Computed values

- otherwise clean Si(001)-(2×1) with one subsurface Ge atom directly below the reaction site, reaction SiH3* → SiH2* + H* (decomposition of an adsorbed fragment; the group's H moves to a surface Si atom that is three or more bonds from its site) at the two atoms of one dimer (Si-SiH3 and Si-H), cell cross-section 2.36 nm² parallel to the surface: r²SCAN+rVV10 (remark: a bare dimer is flat rather than buckled in some state; a structure isn't fully relaxed) TS distance between the H and Si atoms that become bonded 1.67 Å, transition-state interatomic distance of the Si–H bond broken in the reaction 1.99 Å, lower bound on the imaginary mode frequency at the first-order saddle point 869 cm-1